DFT results

double perovskite YbNaCs$_2$Cl$_6$, Sr$_{Na}$ defect, 1 out of 4 by DFT-PBEsol -> average distance from the dopant site to its 6 nearest neighbors 2.763 angstrom